DFT results

dissociation of adsorbed HF into F* and H* on Ir(211) at a F precoverage of 14.6 nm⁻², 1.09 nm² cell by optB88-vdW//rev-vdW-DF2 (remark: the same calculation in rev-vdW-DF2 missed its lab check on clean surfaces' barriers; an adsorbed state may be short-lived; the layer has a lower arrangement that the search missed; the layer rearranges into a higher form than its reference, and a lower one may exist; only an estimate, as no saddle converged) → activation barrier from the adsorbed reactant 1.60 eV